Calculated properties

| formula | space group | system | theory | remark | result |
|---|---|---|---|---|---|
| rhombohedral PbSnRu₂O₆ | R3, #146 | Cr incorporated on the Ru sublattice (site 1 of 2), sublattice concentration 1/6 | DFT-r2SCAN | - | length of lattice vector a 5.471 angstrom; cell parameter along the c axis 14.09 angstrom; average bond length at the dopant site (6 nearest neighbors) 2.030 angstrom; relative variation of the volume per atom -0.841 % |
| tetragonal ordered W₀.₈Mo₀.₂(100) slab | I4/m, #87 | slab thickness = 3.5 Å | PBEsol+DMFT | - | max. long-lived d moment (PM state) 0.179 Bohr magnetons; largest unscreened (instantaneous) d-shell local moment 1.782 Bohr magnetons; ratio of the quasiparticle effective mass to the band mass 1.056 |
| tetragonal ordered Sr₀.₅Ca₀.₅Bi₃ | P4/mmm, #123 | La incorporated on the Sr sublattice, sublattice concentration 1/4 | EV93 | doubtful | N(E) within ~0.4 eV of EF 0.559 states/eV per atom |
| tetragonal CaRh₂Ge₂ | P4/nmm, #129 | - | DFT-r2SCAN | - | N(E) within ~0.4 eV of EF 0.446 states/eV per atom |
| monoclinic Ga₃Al₄P₆As | Cm, #8 | Si incorporated on the Ga sublattice (site 1 of 3), sublattice concentration 1/9 | DFT-PBEsol | - | ΔE_sub 1.3 eV |
| rhombohedral Ba₃Ca₃AsP₅ | R3, #146 | - | DFT-HSE06 | - | Debye temperature ΘD from the average sound velocity 298.4 K |
| tetragonal CsAgCl₂(100) slab | P4/nmm, #129 | slab thickness = 7.4 Å | WC | doubtful: it includes the strain energy of another functional's geometry | surface energy 0.2 J/m2 |
| FeB-type zirconium monosilicide(110) slab | - | slab thickness = 8.3 Å | HSE03 | doubtful: it includes the strain energy of another functional's geometry | surface energy 1.9 J/m2 |
| monoclinic ordered InSe₀.₇₅S₀.₂₅ | P2/m, #10 | free-standing 2D crystal, 1 layer thick | rVV10 | doubtful | electron affinity χ 4.9 eV |
| tetragonal ScTi₄Rh₅ | P4/mmm, #123 | neutral Ti-on-Rh antisite defect (site 2 of 3), 40-atom supercell, elemental reference states | DFT-r2SCAN | - | defect formation enthalpy ΔHf 2.0 eV |
| monoclinic YMo₂W₂Cu₃O₁₂ | C2/m, #12 | - | DFT-r2SCAN | - | N(E) within ~0.4 eV of EF 0.300 states/eV per atom; spin polarisation in the vicinity of the Fermi level 11.67 %; ΔH_mix relative to YW₄Cu₃O₁₂ (Im3̄) and YMo₄Cu₃O₁₂ (Im3̄) -48.73 meV/atom |
| Zr2CuAl5 | Pbam | Ta substituting for Zr, 1 in 8 | DFT-PBEsol | - | N(E) within ~0.4 eV of EF 0.276 states/eV per atom |
| trigonal Mo₃SnS₆Se₂ | P3m1, #156 | Ge incorporated on the Sn sublattice, sublattice concentration 1/4 | BEEF-vdW | doubtful: it includes the strain energy of another functional's geometry | ΔE_sub -0.1 eV |
| rhombohedral CaRhSb₂(112̄0) slab | R3m, #160 | slab thickness = 8.5 Å | r2SCAN+rVV10 | - | electron affinity χ 3.9 eV |
| AuGa2 | Fm-3m | - | WC | - | N(E) within ~0.2 eV of EF 0.314 states/eV per atom; Fermi-surface average of vF 11.16 10⁵ m/s |
| tetragonal Nb₅Mo₄Al(110) slab | P4/mmm, #123 | slab thickness = 9.1 Å | DFT-HSE06 | - | electron work function 4.7 eV |
| monoclinic ScBi₂S₄Cl(010) slab | C2/m, #12 | slab thickness = 7.8 Å | HISS | - | ionisation energy 7.2 eV |
| hexagonal Mn₆Ge₂P(101̄0) slab | P6̄2m, #189 | slab thickness = 16.4 Å | DFT-HSE06 | - | N(E) within ~0.2 eV of EF 0.420 states/eV per atom; spin polarisation in the vicinity of the Fermi level -23.04 %; maximum site-projected spin moment 4.020 Bohr magnetons |
| rhombohedral KInSbH(112̄0) slab | R3m, #160 | slab thickness = 13.6 Å | DFT-r2SCAN | - | electron affinity χ 2.7 eV |
| rhombohedral Co₂AgAl₄ | R3m, #160 | Fe incorporated on the Co sublattice (3-fold site), sublattice concentration 1/8 | PET-OMat-S (machine-learned potential) | - | ΔE_sub 0.1 eV |
| trigonal ordered Cs₁.₅Rb₀.₅NaAs(112̄0) slab | P3m1, #156 | slab thickness = 8.1 Å | WC | doubtful: it includes the strain energy of another functional's geometry | surface energy 0.4 J/m2 |
| Y2Ir3Ga | R-3m | neutral Y vacancy, 24-atom cell, from the pure elements | PET-OMAD-S (machine-learned potential) | - | defect formation enthalpy ΔHf 3.1 eV |
| scheelite-type rubidium perrhenate(001) slab | - | slab thickness = 13.0 Å | DFT-HSE06 | - | theoretical minimum direct energy gap 5.965 eV |
| monoclinic LuVO₄ (lutetium orthovanadate) | C2/c, #15 | Bi incorporated on the vanadium sublattice, sublattice concentration 1/4 | vdW-DF-cx | doubtful: it includes the strain energy of another functional's geometry | ΔE_sub 7.4 eV |
| monoclinic Pb₃SSe₂(010) slab | C2/c, #15 | slab thickness = 19.2 Å | r2SCAN+rVV10 | - | electron affinity χ 4.1 eV |
| trigonal HfNb₂VN₄ | P3m1, #156 | neutral Hf-on-Nb antisite defect (site 1 of 2), 32-atom supercell, elemental reference states | DFT-r2SCAN | doubtful | defect formation enthalpy ΔHf -0.9 eV |
| tetragonal NbMo₂Pt | P4₂/mmc, #131 | - | DFT-HSE06 | - | N(E) within ~0.4 eV of EF 0.878 states/eV per atom |
| monoclinic WSnS₂Te₂ | Cm, #8 | free-standing 2D crystal, 2L | HSE12s | - | theoretical band gap 0.0 eV |
| triclinic Hf₂TiPd₂Ni₂Sb₄ | P1, #1 | Co incorporated on the Ni sublattice (site 1 of 2), sublattice concentration 1/6 | DFT-HSE06 | - | N(E) within ~0.4 eV of EF 0.205 states/eV per atom |
| tetragonal Pd₅Cu₄(101) slab | I4/mmm, #139 | slab thickness = 6.7 Å | MEAM (force field) | - | surface energy 1.5 J/m2 |
| tetragonal BaMg₂AuZn(100) slab | I4mm, #107 | slab thickness = 4.5 Å | DFT-PBEsol | - | electron work function 2.8 eV |
| tetragonal SrPtAl₆ | P4/mmm, #123 | - | vdW-DF-C09 | - | N(E) within ~0.4 eV of EF 0.295 states/eV per atom |